| Formula | Symmetry | Case | Functional | Remark | Result |
|---|---|---|---|---|---|
| the aqueous cleavage of the Ti-N bond of Ti(OH)3-NHTi(OH)3 (a cluster model of the oxidised surface of a nitride of Ti) by HF2⁻ with NH4⁺ | - | 3 further explicit waters, etchant at 1 mol/L, its parts already together, a path on which the metal first binds the new group | ωB97M-V/SMD//B3LYP-D4 | this method missed its lab check; rough, as its top isn't a saddle; the metal has fewer neighbors than in many solids, so may react far more easily than its film; the metal may hold too few waters; ωB97M-V's barriers on metals are below measured ones; forms with a further bridge, which can be much lower, were left out | gas-phase electronic part of the Gibbs energy barrier at 25 °C 44.6 kJ/mol; continuum solvation part of the Gibbs energy barrier at 25 °C -15.1 kJ/mol; zero-point part of the Gibbs energy barrier at 25 °C -6.8 kJ/mol; thermal enthalpy part of the Gibbs energy barrier at 25 °C -1.0 kJ/mol; entropic (-TΔS) part of the Gibbs energy barrier at 25 °C 1.8 kJ/mol |
| rhombohedral Bi₂Se₃ | R-3m, rhombohedral | substitutional As impurity at the Se site, at the 6c position, 3 × Bi at ⟨d⟩ = 2.85 Å | DD-RSH-CAM | - | distance from the As atom to its nearest neighbour, Se (charge +5) 2.38 Å; displacement of the As atom from the lattice site (charge +5) 1.69 Å |
| pristine Mo(110) slab | - | band of the antisymmetric Mo-N stretch of NH2 bonded to two Mo (2 modes per cell) at the reacting site after the step N2H4 → NH2* + NH2* (N2H4 dissociates at its N-N bond), 1.1 nm² per periodic cell | DFT (PBEsol) | such values missed their lab check in r2SCAN+rVV10; the product may have lower forms | harmonic wavenumber (intensity-weighted mean) 345 cm-1 |
| a-In-Zn-O (cation ratio In:Zn = 1:5) | - | O atom (bonded to 4 Zn; 2.93 Å from the defect) at interstitial H (charge -1; as a hydroxyl; nearest metals Zn at 2.3 Å, Zn at 2.3 Å, Zn at 2.6 Å, In at 2.6 Å and In at 2.6 Å) | HSE06 on r2SCAN geometries | such values missed their lab check; a learned potential made the glass; metals trap two of the electrons, and in HSE06 such forms are almost never as stable as charge +1; the sign means little, as η is near 1 | quadrupole coupling C_Q of ¹⁷O -2.07 MHz |
| a-SiCN:H with 21 at.% H (modeled as Si₄₆N₃₂C₂₆H₂₈) | - | reaction Si-C + H2 → Si-H + H-C of one molecule with one Si-C bond, at one 1.9 Å bond picked for a low product, with the attacked Si bonded to 2 N and 2 C, and the leaving C to 3 Si at angles of 110° and 117° to the bond, before the molecule comes | r2SCAN+rVV10 | the glass is a bond-switching model | Bader charge of the attacked Si 2.88 e; Bader charge of the leaving C -2.46 e |
| BiSbTe3 | P2/m | Rh on Bi's site, an ordered alloy | DD-RSH-CAM | - | distance from the Rh atom to its nearest neighbour, Te (charge 0) 2.67 Å; displacement of the Rh atom from the lattice site (charge 0) 0.35 Å |
| monoclinic ZrO₂ | - | substitutional Cl impurity at the O site adjacent to a substitutional Ga impurity at the Zr site, most favourable atomic arrangement for each defect charge | DD-r2SCAN | not checked against measurements | relaxation volume (charge -2, Fermi level at the valence band top) 9.3 Å³; relaxation volume (charge -2, Fermi level at the conduction band bottom) 8.7 Å³; slope of the formation energy with tensile biaxial strain in the (001) plane (charge -2, Fermi level at the valence band top) -144 meV/%; slope of the formation energy with tensile strain under uniaxial stress along [100] (charge -2, Fermi level at the valence band top) -70 meV/% |
| gaseous MoCl4(NCMe)2 | - | name: bis(acetonitrile)tetrachloromolybdenum | binary-encounter-Bethe (BEB) theory on G0W0 levels//ωB97X-D3(BJ) | not checked against measurements | total electron-impact ionization cross section at 10 eV 0.515 Å²; total electron-impact ionization cross section at 12 eV 2.86 Å²; total electron-impact ionization cross section at 15 eV 7.75 Å²; total electron-impact ionization cross section at 20 eV 15.6 Å²; total electron-impact ionization cross section at 30 eV 26.2 Å²; total electron-impact ionization cross section at 50 eV 34.1 Å² |
| RuTi intermetallic | Pm-3m, cubic | substitutional Nb impurity at the Ti site | PBEsol on r2SCAN geometries | not checked against measurements | solution energy (against bulk Nb and bulk Ti) 0.99 eV |
| one H atom filling a monovacancy 4.6 Å beneath the W(100) surface | - | H at the side of the vacancy, vacancy formation included | RPBE on rescaled rev-vdW-DF2 geometries | the same calculation in rev-vdW-DF2 missed its lab check on pure metals | substitution energy (H taken from gaseous ½ H2, W returned to solid W) 3.39 eV |
| V_O–2H complex near the interface of a-La₂O₃ on a-SiO₂ | - | z = 6.0 Å into amorphous SiO₂, with z = 0 at interface 1 | HISS | one site in one model; a metastable level in HSE06; the passivant doesn't stay bonded at the defect; the same calculation in HSE06 missed its lab check | transition level above valence band of amorphous La2O3 (+2/+1) 2.75 eV |
| palladium silicide (Pd₂Si) | P-62m, hexagonal | native Si interstitial | RPBE + transition-state theory with r2SCAN vibrations | the same calculation in r2SCAN missed its lab check on diffusion in compounds; the vibrations may not be converged with the k-points; a lower path may exist; the crystal distorts easily, so it may depend on the cell; may be far off, as the crystal is nearly unstable | log10 of the defect's own diffusion coefficient in cm²/s at 300 °C (in the basal plane) -23.4 |